First-principles data

At the r2SCAN+rVV10 level, a single Cu adatom on Ru(0001), with a full layer of H in fcc hollows (remark: this method missed its lab check on metal adatoms) shows an adsorption energy from the free atom (negative if bound) of -2.810 eV. According to DD-r2SCAN, a gallium vacancy defect paired with a boron dopant on a gallium site (Vac_Ga–B_Ga) in alpha-GaN (μ_tot(q = +1) = 2 μB, μ_tot(q = 0) = 3 μB) (remark: the same atoms are lower as another defect; may be a broken-symmetry spin state; the spin is unsure; such values missed their lab check) has an emission width at 0 K (electron capture at charge +1) of 0.31 eV. At the hybrid DFT (HSE06) level, an oxygen–hafnium divacancy (Vac_O–Vac_Hf) in ordered Hf₀.₅Zr₀.₅O₂ (Pc, monoclinic) (polar orthorhombic phase, Hf and Zr in alternate (001) planes, charge -3, spin 1/2, on the O site with 2 Hf and 1 Zr at a mean 2.11 Å, about C1 symmetry, nucleus: O with 1 Hf at 1.94 Å and 1 Zr at 1.99 Å, 3.07 Å from the atom with the most spin) shows a principal ¹⁷O hyperfine value (smallest in size) of -7.96 MHz, a principal ¹⁷O hyperfine value (middle in size) of -8.15 MHz, a principal ¹⁷O hyperfine value (largest in size) of -12.2 MHz and a core-polarization part of the isotropic ¹⁷O hyperfine coupling of 0.91 MHz. According to rev-vdW-DF2, Ni in place of one Rh atom in the top plane of the Rh(110) surface (remark: this method missed its lab check on pure metals) has a substitution energy (Ni taken from ferromagnetic solid Ni, Rh returned to solid Rh) of -0.11 eV and a segregation energy (from the like site 5.2 Å deep, negative if this site is favored) of -0.26 eV.